{"compound": "RhAl (rhodium aluminide)", "space_group": "#221", "system": "copper on a rhodium site at an antiphase domain boundary lying on (110), 1/2[1-11] shift, after a sideways translation away from the ideal geometry", "method": "r2SCAN", "remark": "not checked against measurements", "segregation energy (on the site nearest the fault plane, negative if bound) [eV]": -0.813}